First-principles data

When C14H11NO2S (P-1) is calculated with HSE06 hybrid DFT, the computed band-gap energy is 4.59 eV.